compound; space group; system; functional; remark; result
F⁻-induced Si–Ge bond scission in the SiGe model cluster Si(SiH3)2(OH)-GeH3 in water; -; 3 further explicit waters, etchant at 1 mol/L, associative path; r2SCAN-D4/SMD//B3LYP-D4; this method missed its lab check; "relative Gibbs energy of the pre-reactive complex (25 °C, separated reactants as zero) 11.1 kJ/mol; free energy of the Si–F bond-forming transition state TS1 relative to the isolated reactants at 25 °C 46.4 kJ/mol; ΔG for forming the first intermediate, an adduct, from the separate reactants at 25 °C 24.8 kJ/mol; second-intermediate free energy referenced to the free reactants (bond broken, entering group bonded to the centre, 25 °C) 25.5 kJ/mol; ΔG(TS3, H transfer) vs. separated reactants at 25 °C 33.0 kJ/mol; Gibbs free energy of the product complex relative to the separated reactants at 25 °C -41.0 kJ/mol"
diamond cubic Si; Fd-3m; C on Si's site next to interstitial Ni, charge 0, Cs symmetry, local vibrational mode: the highest of 3 found about its light atoms; r²SCAN; further local modes may be missing; "mode kinetic energy fraction on the defect C 0.81; kinetic energy fraction of the mode localized on the larger contributor of the 2 Si neighbors at 2.00 Å from the defect C 0.08; mode KE fraction on one Si at 2.00 Å from defect C (lower of 2 values) 0.05; displacement angle θ relative to ⟨110⟩ (defect C) 12 °"
4H-carborundum; -; palladium incorporated on the silicon sublattice, in its lowest form at each charge; HSE06; not checked against measurements; "E_f(strained) − E_f(unstrained) for q = +1 at E_F = E_VBM, hydrostatic ΔV/V_0 = -1.5% 119 meV; E_f(strained) − E_f(unstrained) for q = +1 at E_F = E_VBM, hydrostatic ΔV/V_0 = +1.5% -116 meV; change in defect formation energy at -2% biaxial strain in the (001) plane for charge state +1, with the Fermi level at the VBM 203 meV; change in defect formation energy at +2% biaxial strain in the (001) plane for charge state +1, with the Fermi level at the VBM -56 meV; change in defect formation energy at -1% strain under uniaxial stress along [100] for charge state +1, most favorable orientation, Fermi level at the VBM 91 meV; change in defect formation energy at +1% strain under uniaxial stress along [100] for charge state +1, most favorable orientation, Fermi level at the VBM 6 meV"
hydroxylated m-HfO2(-111) with 2.3 terminal and 2.3 bridging OH groups per nm²; -; "band of the rock of CH3 bonded to Si (the lower in wavenumber of 2 such; one mode per cell) at the reacting site after the step O-H* + SiMe2(NMe2)2 → O-SiMe2(NMe2)* + HNMe2, 1.3 nm² cell"; rev-vdW-DF2; "not checked against measurements; the product may have lower forms"; IR intensity per cell with the field normal to the surface 0.0 km/mol
clean monoclinic WO3(001); -; ordered monolayer of the amine C4H11N (R-NH2 → RNH2*, R = butyl), 1.84 molecules per nm², 1 per cell; BEEF-vdW on rev-vdW-DF2 geometries; "this kind of calculation missed its lab check; such changes were mostly too negative"; ΔΦ (vacuum level shift, no band bending) -1.31 eV
bare a-InGaZnO4; -; "F atom (bonded to Ga of the surface; F-surface Ga 1.76 Å) of reacted XeF2 (split into Xe (on Zn) and 2 × F (on Ga)), coverage 0.86 per nm²"; r2SCAN ΔSCF on r2SCAN+rVV10 geometries; "not checked against measurements; one small patch, and a learned potential made the glass; other products may be lower"; "F 1s CLS vs. Xe-bonded F in gas-phase XeF2 -1.02 eV; F 1s XPS shift due to initial-state effects, relative to Xe-bound F in XeF2 vapor -0.27 eV; core-hole screening part of the F 1s CLS relative to F bonded to Xe in an isolated XeF2 molecule -0.75 eV"
NbSi2 in the amorphous state; -; melt-quenched; GGA-PBEsol; a learned potential made the glass; "typical spacing between each niobium atom and the closest other niobium atom 3.08 angstrom; typical nearest-neighbour distance from Nb to Si 2.55 angstrom; typical spacing between each silicon atom and the closest other silicon atom 2.43 angstrom"
vacancy of W in free-standing monolayer WSe2 (2H) under 2% biaxial compression; -; -; dielectric-dependent range-separated hybrid r2SCAN; such values missed their lab check; "transition level ε(0/+) measured from the VBM 0.38 eV; transition level ε(0/+) measured down from the CBM 2.28 eV; CTL (+1/0) w.r.t. vacuum -5.32 eV; transition level ε(-/0) measured from the VBM 1.42 eV; transition level ε(-/0) measured down from the CBM 1.24 eV; CTL (0/-1) w.r.t. vacuum -4.28 eV"